Simulation summary

[LDA on r2SCAN+rVV10 geometries] free-standing ZrO2 slab (parent phase: polar orthorhombic Pca21, orientation: (010), cation layers: 6), polar axis c, 2×1 cell, bare, doped with 2 N for O and 1 O vacancy per 54 Å² cell, dopants in the second cation layer (remark: not checked against measurements; the doped film is only metastable): dopant solution energy referenced to NH3 (taken up) and H2O (released) = 2.555 eV per N, doping-induced shift of the dopant-side vacuum level relative to the far-side vacuum level = -0.24 eV